* a (101) superlattice of rutile TiO2 and HfO2, 1 and 1 cation planes in turn, stress-free, space group Pc: r2SCAN+rVV10 (remark: not checked against measurements) ECoN(Hf) 6, maximum displacement of hafnium atoms from their ideal sites 0.02 Å, maximum displacement of oxygen atoms from their ideal sites 0.10 Å